DFT results

Rb<sub>2</sub>Ag<sub>3</sub>P<sub>2</sub> (P3m1, #156)
functional: r2SCAN meta-GGA
net spin moment: 0.00 μB/atom

LaWN<sub>3</sub> (lanthanum tungsten nitride) (R3c, #161)
functional: r2SCAN meta-GGA
net spin moment: 0.00 μB/atom

LiCrF4 (Cmmm)
functional: r2SCAN meta-GGA
remark: the magnetic order is undecided
net spin moment: 0.50 μB/atom

Na3SrAu (Cmcm)
functional: r²SCAN+rVV10
net spin moment: 0.00 μB/atom

La<sub>2</sub>O<sub>2</sub>Se (lanthanum oxyselenide) (P-3m1, #164)
functional: r²SCAN+rVV10
net spin moment: 0.00 μB/atom

K<sub>2</sub>SnI<sub>4</sub> (C2/m, #12)
functional: r²SCAN+rVV10
net spin moment: 0.00 μB/atom

MgCd(SCN)<sub>4</sub> (Pc, #7)
functional: r2SCAN meta-GGA
net spin moment: 0.00 μB/atom

LiCdScO<sub>3</sub> (Imm2, #44)
functional: HSE06 hybrid DFT
net spin moment: 0.00 μB/atom

SrPt<sub>2</sub>Sb<sub>2</sub> (P4/nmm, #129)
functional: r2SCAN meta-GGA
net spin moment: 0.00 μB/atom

Na<sub>3</sub>SbBr<sub>6</sub> (R-3, #148)
functional: r²SCAN+rVV10
net spin moment: 0.00 μB/atom

Na3SCl (R3c)
functional: r²SCAN+rVV10
net spin moment: 0.00 μB/atom

TaO2I (Cmcm)
functional: r²SCAN+D4
net spin moment: 0.00 μB/atom

LaPt (Fm-3m)
functional: r²SCAN+rVV10
net spin moment: 0.00 μB/atom

RbN3 (R-3m)
functional: r²SCAN+rVV10
net spin moment: 0.00 μB/atom

Ba<sub>2</sub>Ca<sub>2</sub>P<sub>2</sub>O (I4/mmm, #139)
functional: r²SCAN+rVV10
net spin moment: 0.00 μB/atom

CsTaO<sub>3</sub> (cesium metatantalate) (P4mm, #99)
functional: HSE06 hybrid DFT
net spin moment: 0.00 μB/atom

rock-salt yttrium monoselenide (Fm-3m, #225)
functional: GGA-PBEsol
net spin moment: 0.00 μB/atom

Ba3TcN3 (P63/m)
functional: r²SCAN+rVV10
net spin moment: 0.00 μB/atom

Na<sub>2</sub>WO<sub>4</sub> (sodium wolframate) (Pbcn, #60)
functional: r²SCAN+rVV10
net spin moment: 0.00 μB/atom

SrLuTcH<sub>6</sub> (P6<sub>3</sub>mc, #186)
functional: r2SCAN meta-GGA
net spin moment: 0.00 μB/atom

MnAlSi (I4mm, #107)
functional: r2SCAN meta-GGA
net spin moment: 0.00 μB/atom

BaLuCuSe<sub>3</sub> (Cmcm, #63)
functional: GGA-PBE
net spin moment: 0.00 μB/atom

LiAlB<sub>2</sub>O<sub>5</sub> (C2/c, #15)
functional: r2SCAN meta-GGA
net spin moment: 0.00 μB/atom

cubic perovskite strontium titanium trioxide
functional: r2SCAN meta-GGA
net spin moment: 0.00 μB/atom